Calculated properties

At the r²SCAN level, D022 vanadium trialuminide shows a density of 3.79 g/cm³, an energy above competing phases of -109 meV/atom, a cohesive energy of 4.20 eV/atom and a states at Fermi level of 0.17 per eV per atom.
According to r2SCAN+D3, Y(NH2)3 in P21/c has a density of 2.13 g/cm³ and an energy above competing phases of 15 meV/atom.